Ba-substituted m-phase Hf₀.₅Zr₀.₅O₂ (P21/c) with a Ba cation fraction of 3.12% and a compensating O-vacancy fraction of 1.56%, clamped to the polar phase's (001) plane at -3% biaxial strain, in its own lowest orientation, one quasi-random Zr16Hf15BaO63 cell; r²SCAN+rVV10 (remark: not checked against measurements); total energy relative to the ferroelectric orthorhombic (Pca2_1) film -16.2 meV per formula unit
tetragonal (P42/nmc) ZrO2 with Be on 3.12% of the cation sites and compensating vacancies on 1.56% of the O sites, clamped to the polar phase's (001) plane at 0% biaxial strain, in its own lowest orientation, one quasi-random Zr31BeO63 cell; r2SCAN meta-GGA (remark: the same calculation in r2SCAN+rVV10 missed its lab check; the tetragonal cell has distorted in this method); total energy relative to the ferroelectric orthorhombic (Pca2_1) film 2.6 meV per formula unit
Y-doped tetragonal (P42/nmc) Hf₀.₅Zr₀.₅O₂ with Y on 12.5% of cation sites and compensating vacancies on 3.12% of O sites, clamped to the polar phase's (111) plane at -2% biaxial strain, in its own lowest orientation, one quasi-random Hf14Zr14Y4O62 cell; DFT-LDA (remark: the same calculation in r2SCAN+rVV10 missed its lab check); total energy relative to the ferroelectric orthorhombic (Pca2_1) film -41.9 meV per formula unit
Gd-doped tetragonal (P42/nmc) Hf₀.₅Zr₀.₅O₂ with Gd on 12.5% of cation sites and compensating vacancies on 3.12% of O sites, clamped to the polar phase's (111) plane at +2% biaxial strain, in its own lowest orientation, one quasi-random Hf14Zr14Gd4O62 cell; r2SCAN meta-GGA (remark: the same calculation in r2SCAN+rVV10 missed its lab check; the polar phase is strongly distorted; the tetragonal cell is distorted, and is tetragonal only on average); total energy relative to the ferroelectric orthorhombic (Pca2_1) film -18.3 meV per formula unit
monoclinic (P21/c) HfO2 with Y on 12.5% of the cation sites and compensating vacancies on 3.12% of the O sites, clamped to the polar phase's (111) plane at +2% biaxial strain, in its own lowest orientation, one quasi-random Hf28Y4O62 cell; r²SCAN+rVV10 (remark: not checked against measurements); total energy relative to the ferroelectric orthorhombic (Pca2_1) film 11.8 meV per formula unit
antipolar orthorhombic (Pbca) HfO2 with Er on 6.25% of the cation sites and compensating vacancies on 1.56% of the O sites, clamped to the polar phase's (111) plane at +2% biaxial strain, in its own lowest orientation, one quasi-random Hf30Er2O63 cell; DFT (PBEsol) (remark: not checked against measurements); total energy relative to the ferroelectric orthorhombic (Pca2_1) film -7.6 meV per formula unit
Sc-substituted m-phase HfO₂ (P21/c) with a Sc cation fraction of 6.25% and a compensating O-vacancy fraction of 1.56%, clamped to the polar phase's (111) plane at +1% biaxial strain, in its own lowest orientation, one quasi-random Hf30Sc2O63 cell; r2SCAN meta-GGA (remark: not checked against measurements); total energy relative to the ferroelectric orthorhombic (Pca2_1) film 24.5 meV per formula unit
antipolar Pbca phase of ZrO₂ with uncompensated oxygen vacancies at 3.12% of the oxygen sites, clamped to the polar phase's (001) plane at -2% biaxial strain, in its own lowest orientation, Zr32O62 cell; HSE06 on r²SCAN+rVV10 geometries (remark: not checked against measurements); total energy relative to the ferroelectric orthorhombic (Pca2_1) film -31.8 meV per formula unit